- orthorhombic TaIr [Pnma]: PET-OMat-S (machine-learned potential) E_form -0.60 eV atom⁻¹
- trigonal Rh₃MgIn₂ [P3̄m1]: PET-OMAD-S (machine-learned potential) E_form -0.52 eV atom⁻¹
- tetragonal FrNa₂AsTe₄ [I4̄2m]: r2SCAN E_form -0.65 eV atom⁻¹
- tetragonal KRb₃Sr₄As₄ [I4mm]: r2SCAN+SOC E_form -0.98 eV atom⁻¹
- tetragonal AuGaSe₂ [I4̄2d]: LDA (remark: doubtful: it includes the strain energy of another functional's geometry) E_form -0.26 eV atom⁻¹
- trigonal Sn₃MoS₆Se₂ [P3m1]: rVV10 E_form -0.42 eV atom⁻¹
- cubic Mo₆PtIr [Pm3̄]: PET-OMAD-S (machine-learned potential) E_form -0.10 eV atom⁻¹
- Ru3CuAl4 [P4/mmm]: AM05 (remark: doubtful: it includes the strain energy of another functional's geometry) E_form -0.58 eV atom⁻¹
- rhombohedral RbCa₂O₆At [R3̄]: r2SCAN+D3(BJ)-ATM E_form -1.82 eV atom⁻¹
- cubic ZnLu₂O₄ [Fd3̄m]: PBEsol E_form -2.86 eV atom⁻¹
- cubic TiFe₂Si [Fm3̄m]: BEEF-vdW E_form -0.68 eV atom⁻¹
- tetragonal Al₂BP₃ [I4̄m2]: PBEsol E_form -0.31 eV atom⁻¹